{"compound": "V/Mo(110) (single adatom)", "method": "transition-state theory on r2SCAN+rVV10", "remark": "this method missed its lab check on barriers; functionals disagree on its spin", "Γ_hop per path in the easiest direction at 25 °C [s⁻¹]": 390000, "Γ_hop per path in the easiest direction at 100 °C [s⁻¹]": 9.5e+06, "Γ_hop per path in the easiest direction at 250 °C [s⁻¹]": 3.6e+08, "Γ_hop per path in the easiest direction at 400 °C [s⁻¹]": 2.8e+09}
{"compound": "W monomer on Cu(111) with a quarter of the first-layer atoms replaced by Sn", "method": "transition-state theory on PBEsol with r2SCAN+rVV10's prefactor", "remark": "not checked against measurements; the adatom is metastable, as it's lower once it enters or rearranges the surface; functionals disagree on its spin; the added element's arrangement is assumed", "Γ_hop per path in the easiest direction at 25 °C [s⁻¹]": 61, "Γ_hop per path in the easiest direction at 100 °C [s⁻¹]": 8200, "Γ_hop per path in the easiest direction at 250 °C [s⁻¹]": 2.2e+06, "Γ_hop per path in the easiest direction at 400 °C [s⁻¹]": 4.8e+07}
{"compound": "lone B ad-atom on W(211)", "method": "transition-state theory on r2SCAN+rVV10 with PBEsol's prefactor", "remark": "this method missed its lab check on barriers; the program warned about an electronic state; the slab's magnetism may be an artefact", "Γ_hop per path in the easiest direction at 25 °C [s⁻¹]": 0.00017, "Γ_hop per path in the easiest direction at 100 °C [s⁻¹]": 0.42, "Γ_hop per path in the easiest direction at 250 °C [s⁻¹]": 3100, "Γ_hop per path in the easiest direction at 400 °C [s⁻¹]": 430000}
{"compound": "lone Ag adatom on 3% biaxially compressed Rh(111)", "method": "transition-state theory on PBEsol", "remark": "not checked against measurements; only a scale, as the barrier is under 3 kT", "Γ_hop per path in the easiest direction at 100 °C [s⁻¹]": 1.1e+11, "Γ_hop per path in the easiest direction at 250 °C [s⁻¹]": 2.2e+11, "Γ_hop per path in the easiest direction at 400 °C [s⁻¹]": 3.3e+11}
{"compound": "lone Si ad-atom on Pt(111)", "method": "transition-state theory on PBEsol with r2SCAN+rVV10's prefactor", "remark": "the same calculation in r2SCAN+rVV10 missed its lab check on barriers", "Γ_hop per path in the easiest direction at 25 °C [s⁻¹]": 8.6e+06, "Γ_hop per path in the easiest direction at 100 °C [s⁻¹]": 1.3e+08, "Γ_hop per path in the easiest direction at 250 °C [s⁻¹]": 2.7e+09, "Γ_hop per path in the easiest direction at 400 °C [s⁻¹]": 1.4e+10}
{"compound": "Co monomer on Al(111) with a quarter of the first-layer atoms replaced by Ta", "method": "transition-state theory on PBEsol with r2SCAN+rVV10's prefactor", "remark": "not checked against measurements; a lower route may have been missed; a lower site may have been missed; the adatom is metastable, as it's lower once it enters or rearranges the surface; functionals disagree on its spin; the added element's arrangement is assumed", "Γ_hop per path in the easiest direction at 25 °C [s⁻¹]": 0.014, "Γ_hop per path in the easiest direction at 100 °C [s⁻¹]": 9.4, "Γ_hop per path in the easiest direction at 250 °C [s⁻¹]": 16000, "Γ_hop per path in the easiest direction at 400 °C [s⁻¹]": 970000}
{"compound": "individual Mn adatom on the TiN(111) slab whose next-layer N sites are saturated with adsorbed NH", "method": "transition-state theory on rev-vdW-DF2 with r2SCAN+rVV10's prefactor", "remark": "the same calculation in r2SCAN+rVV10 missed its lab check on barriers; functionals disagree on its spin; an idealized termination", "Γ_hop per path in the easiest direction at 25 °C [s⁻¹]": 0.30, "Γ_hop per path in the easiest direction at 100 °C [s⁻¹]": 130, "Γ_hop per path in the easiest direction at 250 °C [s⁻¹]": 140000, "Γ_hop per path in the easiest direction at 400 °C [s⁻¹]": 6.5e+06}
{"compound": "single Ta adatom on monolayer h-BN under 1.5% of biaxial tension", "method": "transition-state theory on PBEsol with r2SCAN+rVV10's prefactor", "remark": "the same calculation in r2SCAN+rVV10 missed its lab check on barriers; functionals disagree on its spin", "Γ_hop per path in the easiest direction at 25 °C [s⁻¹]": 830000, "Γ_hop per path in the easiest direction at 100 °C [s⁻¹]": 1.2e+07, "Γ_hop per path in the easiest direction at 250 °C [s⁻¹]": 2.4e+08, "Γ_hop per path in the easiest direction at 400 °C [s⁻¹]": 1.3e+09}